DFT results

r2SCAN+U predicts that RaSr3Ca4Co4(PO4)8 (P1) has a magnetic moment of 0.00 μ_B/atom.
DFT-r2SCAN gives Co3Sn7(310) (Im-3m) (NM calculation) a workfunction of 4.32 eV.
DFT-r2SCAN gives calcite-type GaBO3 (R-3c) a shallow-donor binding energy in the hydrogenic effective-mass approximation of 125.2 meV, an aB* of a hydrogen-like donor of 5.87 angstrom and a static dielectric constant for point-charge screening of 9.9.
DFT-r2SCAN gives LaAl4 (I4/mmm) an enthalpy of formation of -0.38 eV/atom. In the lab, LaAl4 (phase not stated) shows a formation enthalpy of -42.2 kcal/mol (298 K).
DFT-r2SCAN predicts that the (0001) surface of Pt2GaSi2 (P63/mmc) (remark: on (0001), S next to Si, H to Pt) has a r2SCAN final-state (FS) energy of H2S split into neighbouring adsorbates of -0.89 eV.
band alignment in G0W0 (on r2SCAN's bands) predicts that a (130)-oriented surface of BiMg2O2(AsO4) (Cmcm) (remark: about 0.6 eV less on a face of like energy) has a minimum carrier injection barrier from GaAs in G0W0 of 1.64 eV and an electron injection barrier from GaAs at the most stable face (G0W0) of 1.64 eV.
r2SCAN+rVV10 predicts that Sc3InS (Pnma) has an atomic volume of 21.1 Å3/atom.
DFT-r2SCAN gives the (10-10) surface of Ti3SiC2 (P63/mmc) a surface formation energy of 2.07 J/m².
DFT-PBEsol gives B35 CoSn a magnetic moment of 0.00 μ_B/atom.
r2SCAN+rVV10 gives Mg3SbN (Pm-3m) a density ρ of 4.26 g/cm^3, a decomposition energy ΔEd (compound minus competing phases) of -57 meV per atom and an E_coh per atom of 3.39 eV/atom.
r2SCAN+rVV10 predicts that AgInTe2 (I-42d) has a density ρ of 5.92 g/cm^3, a decomposition energy ΔEd (compound minus competing phases) of -26 meV per atom and an E_coh per atom of 3.01 eV/atom. In experiments on it, the density is 6.05 g/cm³ (chalcopyrite, 298 K) and the cohesive energy is 2.68 eV per atom (mass spectrometry).
r2SCAN+rVV10 predicts that BeHfTe (P6_3/mmc) has a magnetic moment of 0.00 μ_B/atom.
DFT-r2SCAN gives La2PdCu3(111) (Fmmm) a workfunction of 2.92 eV.
a search for surface states (r2SCAN+rVV10) predicts that ScAsTe (Pnma) (remark: a narrow gap among heavy atoms, without spin-orbit coupling) has a calculated band gap narrowing due to unoccupied surface states of 0.03 eV, a calculated extension of filled surface states into the gap from the valence band edge of 0.00 eV and a calculated total in-gap energy width of surface states of 0.03 eV.
r2SCAN+rVV10 predicts that Zr2Ge (I4/mcm) has a magnetic moment of 0.00 μ_B/atom.
DFT-r2SCAN gives pyrite-type ZnSe2 a r2SCAN high-frequency relative permittivity of 10.22.
DFT-HSE06 predicts that Ga15Sn8TaO32 (P1) has a calculated energy band gap of 1.82 eV.
DFT-r2SCAN predicts that TiNb2N(210) (P4/nmm) has a workfunction of 3.60 eV.
DFT-r2SCAN predicts that Tb3InS(103) (Pnma) (remark: on (103), with the saddle 0.48 eV below the gas) has an energy barrier for dissociating gaseous NH3 on the surface (r²SCAN) of 0.00 eV.
r2SCANh predicts that Ba3BiSbO8 (R3m) (NM calculation) has a calculated Eg (direct) of 3.13 eV and a density ρ of 6.19 g/cm^3.
DFT-r2SCAN predicts that langasite-type La3Ga5SnO14(02-21) has a surface formation energy of 1.26 J/m².
PET-MAD, by classical dynamics at 300 K gives Sc6Sb5Te (C2/m) (temperature: 1200) a linear CTE at room temperature (MD, universal potential) of 13.2 ppm/K.
DFT-r2SCAN predicts that Hf5FeSb2 (I4/mcm) has a magnetic moment of 0.32 μ_B/atom.
DFT-r2SCAN gives ZrTi2Ga5 (I4/mmm) a density ρ of 6.85 g/cm^3, a decomposition energy ΔEd (compound minus competing phases) of 17 meV per atom, an E_coh per atom of 4.20 eV/atom and a total DOS at the Fermi energy of 0.43 per eV per atom.
DFT-r2SCAN predicts that Cu2GaAlO4 (P-3m1) has a calculated Eg (direct) of 2.65 eV.
r2SCAN+rVV10 predicts that dhcp La (P63/mmc) has an elongation of the crystal's equilibrium form of 1.01, a flatness of the Wulff polyhedron of 1, a dominant facet family's share of the equilibrium crystal shape (ECS) area of 41 %, a mean specific surface energy of the Wulff polyhedron of 0.913 J/m², a 5 nm particle formation energy of 0.256 eV/atom and a Wulff crystal sphericity of 0.96.
DFT-HSE06 gives NdSmTe3 (Pnma) (remark: 4f levels left out) a calculated energy band gap of 0.41 eV.
DFT-r2SCAN gives Cu6TiO8 (I422) an incompressibility of 151 GPa.
DFT-r2SCAN gives HgGa2Se2 (R-3m) a VB1–VB2 splitting at the VBM of 1.18 eV.
DFT-r2SCAN predicts that Ca3Pt4Cd8 (Fm-3m) has a density ρ of 9.62 g/cm^3, a decomposition energy ΔEd (compound minus competing phases) of 9 meV per atom, an E_coh per atom of 3.07 eV/atom and a total DOS at the Fermi energy of 0.45 per eV per atom.
DFT-r2SCAN gives SrPdCd4 (Pmma) a density ρ of 7.51 g/cm^3, a decomposition energy ΔEd (compound minus competing phases) of 19 meV per atom, an E_coh per atom of 2.07 eV/atom and a total DOS at the Fermi energy of 0.42 per eV per atom.
DFT-r2SCAN gives the (001) surface of Ag2MgSiSe3S (Cm) (remark: may be polar) a surface formation energy of 1.02 J/m².